monoclinic Ca4Pd2Ag in Cm; r²SCAN; partial DOS of Ca 3d states at EF per eV and Ca atom 0.30; partial DOS of Pd 4d states at EF per eV and Pd atom 0.059; partial DOS of Ag 4d states at EF per eV and Ag atom 0.017
Sr2InGa2 in C2/m; r²SCAN; partial DOS of Sr 4d states at EF per eV and Sr atom 0.39; partial DOS of In 5s states at EF per eV and In atom 0.014; partial DOS of In 5p states at EF per eV and In atom 0.23; partial DOS of Ga 4s states at EF per eV and Ga atom 0.019; partial DOS of Ga 4p states at EF per eV and Ga atom 0.55
Sc3Ni2CuAl3 in P-62m; r²SCAN; partial DOS of Sc 3d states at EF per eV and Sc atom 0.73; partial DOS of Ni 3d states at EF per eV and Ni atom 0.36; partial DOS of Cu 3d states at EF per eV and Cu atom 0.069; partial DOS of Al 3p states at EF per eV and Al atom 0.47
tetragonal CaLaPd5Ga2 in P4/mmm; r²SCAN; partial DOS of Ca 3d states at EF per eV and Ca atom 0.20; partial DOS of La 5d states at EF per eV and La atom 0.39; partial DOS of La 4f states at EF per eV and La atom 0.029; partial DOS of Pd 4d states at EF per eV and Pd atom 0.14; partial DOS of Ga 4s states at EF per eV and Ga atom 0.040; partial DOS of Ga 4p states at EF per eV and Ga atom 0.43